Simulation summary

r2SCAN gives Sc₆Zr₃SO₂ (space group C2/m) (under +4.5% shear between [001] and [010]) an avg. NN distance r_NN of 2.266 Å, a min. O–1NN distance of 2.169 Å and a d_max from O to its first coordination shell of 2.486 Å.

r2SCAN predicts that ScHfGa (space group P4/nmm) (with the lattice vectors of ScHfSn) has an avg. NN distance r_NN of 2.981 Å and a mean distance between the gallium site and the 9 closest atoms of 3.013 Å.

r²SCAN+D3(BJ) gives O (space group Cmme) (remark: doubtful) an avg. NN distance r_NN of 1.203 Å, a unit-cell parameter b of 7.654 Å, a c-axis lattice parameter of 4.107 Å and a minimum pair distance r_min around O sites of 1.203 Å.

r2SCAN predicts that Ti (space group P6/mmm) (+1.2% shear strain between [11-20] and [1-100]) has an avg. NN distance r_NN of 2.689 Å, a min. Ti–1NN distance of 2.622 Å and a d_max from Ti to its first coordination shell of 3.003 Å.

HSE06 predicts that Ti₂Pt₂InSb (space group I4̄2d) ((001) biaxial strain, ε_∥ = +2.4%, ε_⊥ = 0) has an avg. NN distance r_NN of 2.702 Å, a min. Ti–1NN distance of 2.706 Å and a d_max from Ti to its first coordination shell of 3.154 Å.

HSE06+D3 predicts that InSiS3 (space group P-31m) (+3% uniaxial strain along [1-100], other dimensions held) has an avg. NN distance r_NN of 2.239 Å, a min. Si–1NN distance of 2.131 Å and a d_max from Si to its first coordination shell of 2.241 Å.

r2SCAN predicts that Sr₂Pt₃LiAs₄ (space group P4̄m2) (with the lattice vectors of Sr₂Pt₃LiSb₄) has an avg. NN distance r_NN of 2.848 Å and an average distance from the As site to its first coordination shell of 2.702 Å.

r2SCAN predicts that InGa₃Al₄N₂P₆ (space group Cm) (under +1.2% shear between [100] and [010]) has an avg. NN distance r_NN of 2.238 Å, a min. Al–1NN distance of 2.313 Å and a d_max from Al to its first coordination shell of 2.372 Å.

PBEsol gives La2Pd3ZnSb4 (space group P-4m2) (on the lattice of La2Ni3ZnSb4) an avg. NN distance r_NN of 2.691 Å and an average distance from the Pd site to its first coordination shell of 2.568 Å.

r2SCAN predicts that GaVO4 (space group I41/a) has an avg. NN distance r_NN of 1.748 Å, a lattice parameter a of 4.415 Å and a mean distance between the gallium site and the 8 closest atoms of 2.495 Å.

r²SCAN+D3(BJ) gives ScInSe3 (space group R3m) (on the lattice of YInSe3) an avg. NN distance r_NN of 2.625 Å and a mean distance between the scandium site and the 6 closest atoms of 2.767 Å.

HSE06 predicts that AlAu₃O₆ (space group C2/m) (+1% strain along [010], no Poisson relaxation) has an avg. NN distance r_NN of 1.936 Å, a min. Al–1NN distance of 1.899 Å and a d_max from Al to its first coordination shell of 1.964 Å.

r2SCAN gives Ti2Fe2Rh2GaAl (space group P-4m2) (+4.5% shear strain between [100] and [001]) an avg. NN distance r_NN of 2.503 Å, a min. Rh–1NN distance of 2.513 Å and a d_max from Rh to its first coordination shell of 2.618 Å.

HSE06 gives Sr₃Bi₂O₈ (space group R3̄m) (with the lattice vectors of Sr₃V₂O₈) an avg. NN distance r_NN of 2.018 Å and a mean distance between the bismuth site and the 4 closest atoms of 1.924 Å.

r2SCAN gives InGaAs₂ (space group P3m1) ((101̄0) biaxial strain, ε_∥ = +2.4%, ε_⊥ = 0) an avg. NN distance r_NN of 2.565 Å, a min. In–1NN distance of 2.622 Å and a d_max from In to its first coordination shell of 2.701 Å.

r2SCAN gives Sc₄BiTe₃ (space group Pmmm) (with the lattice vectors of Sc₄BiSe₃) an avg. NN distance r_NN of 2.800 Å and a mean distance between the tellurium site and the 6 closest atoms of 2.806 Å.